DFT results

Crystal & Space group & Case & Theory & E_ad of F using r²SCAN [eV] \\
\hline
trigonal MoPt6Rh2(0001) surface & P-31m, trigonal & slab: large & r2SCAN meta-GGA & 0.73 \\